First-principles data

Calculations on the (110) InGa2Al2N5 surface [I4mm, no. 107] (4.3 Å thick) with DFT (LDA) (remark: doubtful: it includes the strain energy of another functional's geometry) yield a surface energy of 1.11 J/m².
With hybrid DFT (HSE06), we obtain for the (001) surface of InSnI3 [C2/m] (11.6 Å film) a surface energy of 0.04 J/m².
Calculations on the (101) Ti5AlPb2 surface [I4/mcm, no. 140] (6.9 Å thick) with hybrid DFT (HSE06) (remark: doubtful: it includes the strain energy of another functional's geometry) yield a surface energy of 1.62 J/m².
With HSEsol+SOC, we obtain for the (101) surface of Ti4IrRh [P4/mmm] (8.7 Å film) (remark: doubtful: it includes the strain energy of another functional's geometry) a surface energy of 2.81 J/m².
With PET-OMat-S (machine-learned potential), we obtain for the (100) surface of MgY2Se3 [I4/mmm] (7.9 Å film) a surface energy of 0.79 J/m².
With MACE-MPA-0 (machine-learned potential), we obtain for the (100) surface of ramsdellite TiO2 [Pnma] (18.8 Å film) a surface energy of 0.33 J/m². Measurements on TiO2 (rutile, P42/mnm) find a mean surface energy of 2.2 J/m² (calorimetry).
With hybrid DFT (HSE06), we obtain for the (010) surface of CaH2F4 [Fddd] (12.6 Å film) a surface energy of 0.37 J/m².
With DFT-PBEsol, we obtain for the (010) CoCu4Al5 surface [C2/m, no. 12] (4.0 Å thick) a surface energy of 1.62 J/m².
With LDA (VWN), we obtain for the (001) VNiGe surface [Pnma, no. 62] (14.0 Å thick) (remark: doubtful: it includes the strain energy of another functional's geometry) a surface energy of 2.45 J/m².
Calculations on the (10-10) Y3RhIn2Al3 surface [P-62m, no. 189] (18.5 Å thick) with DFT (LDA) (remark: doubtful: it includes the strain energy of another functional's geometry) yield a surface energy of 1.38 J/m².
Calculations on the (100) Ca2Pd2Cu surface [Fdd2, no. 43] (7.2 Å thick) with SevenNet-0 (machine-learned potential) yield a surface energy of 0.83 J/m².
Calculations on the (010) surface of SnGeTe3 [Ima2] (6.3 Å film) with DFT-PBEsol yield a surface energy of 0.16 J/m².
Calculations on the (001) La2AsSe surface [I4_1/amd, no. 141] (6.1 Å thick) with MS1 (remark: doubtful: it includes the strain energy of another functional's geometry) yield a surface energy of 0.56 J/m².
Calculations on the (010) IrRhGe4 surface [I4_1/amd, no. 141] (8.3 Å thick) with DFT (r2SCAN) yield a surface energy of 1.10 J/m².
Calculations on the (010) CdZn3S2Se2 surface [Cm, no. 8] (7.9 Å thick) with SOGGA (remark: doubtful: it includes the strain energy of another functional's geometry) yield a surface energy of 0.41 J/m².
Calculations on the (100) Fe8Si surface [I4/mmm, no. 139] (10.9 Å thick) with DFT-PBEsol (remark: doubtful) yield a surface energy of 3.20 J/m².
Calculations on the (11-20) surface of RhCu3Al6 [P3m1] (4.1 Å film) with DFT-PBEsol yield a surface energy of 1.47 J/m².
With PET-OMat-S (machine-learned potential), we obtain for the (100) Ti5AlSn2 surface [I4/mcm, no. 140] (10.5 Å thick) a surface energy of 1.57 J/m².
Calculations on the (10-10) Hf2V3Fe surface [P6_3/mmc, no. 194] (8.9 Å thick) with DFT (r2SCAN) yield a surface energy of 2.55 J/m².
With DFT (r2SCAN), we obtain for the (11-20) SrCaZn2Si2 surface [P-3m1, no. 164] (8.4 Å thick) a surface energy of 1.10 J/m².
With hybrid DFT (HSE06), we obtain for the (110) Pd8In surface [I4/mmm, no. 139] (5.9 Å thick) (remark: doubtful: it includes the strain energy of another functional's geometry) a surface energy of 1.44 J/m².
With mBEEF, we obtain for the (100) surface of Rh2Pt [I4/mmm] (6.8 Å film) (remark: doubtful: it includes the strain energy of another functional's geometry) a surface energy of 2.25 J/m².
Calculations on the (001) VW2Si6 surface [C222, no. 21] (6.4 Å thick) with HISS (remark: doubtful: it includes the strain energy of another functional's geometry) yield a surface energy of 2.52 J/m².
With DFT-PBEsol, we obtain for the (100) TiAl3N4 surface [I4/mmm, no. 139] (10.3 Å thick) a surface energy of 1.50 J/m².